Computed values

formula & symmetry & case & functional & remark & result \\
\hline
Fe$_{2}$Co$_{7}$Ni$_{3}$ & Cm, #8 & - & EAM (force field) & without LO-TO splitting & highest phonon wavenumber at q = 0 (without LO–TO splitting) 312 cm-1 \\
IrSnTe$_{4}$ & C2/m, #12 & P2/m order with 0% unlike pairs & HISS & - & calculated band gap 0.00 eV \\
Ta$_{4}$MgC$_{2}$As & P$\bar{6}$m2, #187 & - & DFT-PBEsol & - & lowest zone-center optical phonon frequency (negative if imaginary) 67.46 cm-1 \\
Ru$_{2}$NiAl$_{2}$ & I4mm, #107 & - & DFT-PBEsol & - & mean atomic volume 12.7 Å³ per atom \\
Co$_{7}$Al & Fm$\bar{3}$m, #225 & +1.6% biaxial strain in the (001) plane & SCAN & - & density of states N(E) averaged over approximately E$_{F}$ ± 0.2 eV 0.621 states/eV per atom; degree of spin polarisation around E$_{F}$ -40.60 %; maximum site-projected spin moment 1.670 μB \\
NbW5Mo2 & P4/mmm & - & DFT-HSE06 & - & calculated band gap 0.00 eV \\
PdCo$_{3}$GeSi$_{3}$ & R3, #146 & at 20 GPa & HSE12 & - & calculated band gap 0.00 eV \\
Zn$_{3}$STe$_{2}$ & P3m1, #156 & -0.5% uniaxial strain along [1-100] & DFT-r2SCAN & - & electron effective mass m* 0.17 m0 \\
NbAu & P4/mmm, #123 & - & DFT-HSE06 & - & density of states N(E) averaged over approximately E$_{F}$ ± 0.2 eV 0.585 states/eV per atom; average v$_{F}$ 6.924 10⁵ m/s; Voigt–Reuss–Hill shear modulus 79.57 GPa; VRH Young's modulus 210.2 GPa; single-crystal elastic constant C11 290.2 GPa; single-crystal elastic constant C12 130.6 GPa \\
FeCo$_{2}$Rh & I$\bar{4}$m2, #119 & on the lattice of FeIr2Rh & HISS & - & density of states N(E) averaged over approximately E$_{F}$ ± 0.2 eV 0.380 states/eV per atom; degree of spin polarisation around E$_{F}$ -45.33 %; maximum site-projected spin moment 3.587 μB \\
Be8CoIrAl2 & P-4m2 & - & DFT-PBEsol & - & lowest photon energy hν with α ≥ 10 μm⁻¹ 1.048 eV; reflectance (589 nm) 49.19 %; real refractive index (589 nm) 4.540; k (589 nm) 2.248; real refractive index (193 nm) 1.988; k (193 nm) 2.672 \\
Li$_{2}$MgY$_{3}$S$_{6}$ & C2/m, #12 & +1.5% shear strain between [001] and [010] & r2SCAN+SOC & - & density of states N(E) averaged over approximately E$_{F}$ ± 0.4 eV 0.228 states/eV per atom \\